DFT results

Compound, Space group, Method, Result
InGaBi, "I4mm, #107", r2SCAN+rVV10, Ga NQCC (absolute value) 4.64 MHz; position of the highest-frequency peak in the gallium NQR spectrum 2.32 MHz; electric field gradient V_zz at Bi -21.3 ×10²¹ V/m²; quadrupole asymmetry parameter for bismuth 0.00; Bi NQCC (absolute value) 218 MHz; position of the highest-frequency peak in the bismuth NQR spectrum 36.3 MHz
BaBiO2(NO3), "Cm, #8", r2SCAN meta-GGA, Bi NQCC (absolute value) 408 MHz; position of the highest-frequency peak in the bismuth NQR spectrum 67.2 MHz
MgMnGe2O6, P21/c, r2SCAN+U, Mn NQCC (absolute value) 12.7 MHz; position of the highest-frequency peak in the manganese NQR spectrum 3.52 MHz
NaCo3(HAsO4)2(AsO4), C2/c, r2SCAN+U, H NQCC (absolute value) 0.072 MHz; position of the highest-frequency peak in the hydrogen NQR spectrum 0.063 MHz
ZnAl2Se3S, "P1, #1", r2SCAN meta-GGA, S NQCC (absolute value) 13.7 MHz; position of the highest-frequency peak in the sulfur NQR spectrum 6.87 MHz
RaCd2Sb2, P-3m1, r2SCAN+rVV10, Sb NQCC (absolute value) 67.9 MHz; position of the highest-frequency peak in the antimony NQR spectrum 20.4 MHz
K2GeBr4, Fdd2, r2SCAN+rVV10, Ge NQCC (absolute value) 38.7 MHz; position of the highest-frequency peak in the germanium NQR spectrum 6.24 MHz
LaNi3ZnAl, "P2/m, #10", r2SCAN meta-GGA, Zn NQCC (absolute value) 17.6 MHz; position of the highest-frequency peak in the zinc NQR spectrum 5.26 MHz; electric field gradient V_zz at Al 2.33 ×10²¹ V/m²; quadrupole asymmetry parameter for aluminum 0.30; Al NQCC (absolute value) 8.27 MHz; position of the highest-frequency peak in the aluminum NQR spectrum 2.44 MHz
CaCoRuC2, "I-4m2, #119", r2SCAN meta-GGA, Co NQCC (absolute value) 9.29 MHz; position of the highest-frequency peak in the cobalt NQR spectrum 1.99 MHz; electric field gradient V_zz at Ru 10.4 ×10²¹ V/m²; quadrupole asymmetry parameter for ruthenium 0.00; Ru NQCC (absolute value) 115 MHz; position of the highest-frequency peak in the ruthenium NQR spectrum 34.6 MHz
DyNi4As2, "P42/mnm, #136", r2SCAN meta-GGA, As NQCC (absolute value) 52.3 MHz; position of the highest-frequency peak in the arsenic NQR spectrum 28.6 MHz
BiMnF5, "C2/c, #15", r2SCAN+U, Mn NQCC (absolute value) 27.6 MHz; position of the highest-frequency peak in the manganese NQR spectrum 7.84 MHz
C16H19BrO3S, "P-1, #2", r2SCAN+rVV10, Br NQCC (absolute value) 548 MHz; position of the highest-frequency peak in the bromine NQR spectrum 274 MHz